| Compound | Symmetry | Case | Theory | Maximum atomic displacement in the host lattice [Å] |
|---|---|---|---|---|
| Y4SiPTe2 | P2/m, No. 10 | neutral C interstitial, calculated in a cell of 32 atoms | r2SCAN meta-GGA | 0.285 |
| Ti<sub>2</sub>HfGe<sub>2</sub> | P4/mbm | neutral C interstitial, supercell of 30 atoms | r2SCAN meta-GGA | 0.341 |
| HgCs<sub>2</sub>I<sub>4</sub> | P2<sub>1</sub> | neutral native Cs interstitial, supercell of 28 atoms | DFT (PBEsol) | 2.109 |
| SnZrS<sub>2</sub>Se<sub>2</sub> | Cm | neutral native S interstitial, supercell of 24 atoms | r2SCAN meta-GGA | 1.696 |
| W<sub>2</sub>BiAgO<sub>8</sub> | C2/m | neutral vacant W site (4-fold site), supercell of 24 atoms | DFT (PBEsol) | 1.094 |
| CrAs<sub>2</sub> | Pnn2 | neutral O interstitial, supercell of 36 atoms | DFT (PBEsol) | 0.723 |
| ordered Cd<sub>0.5</sub>Zn<sub>0.5</sub>Se<sub>0.5</sub>Te<sub>0.5</sub> | I2<sub>1</sub>2<sub>1</sub>2<sub>1</sub> | neutral native Te interstitial, supercell of 32 atoms | HSE06 hybrid DFT | 1.544 |
| SnCuSb | P3m1 | neutral native Sn interstitial, supercell of 27 atoms | r2SCAN meta-GGA | 2.064 |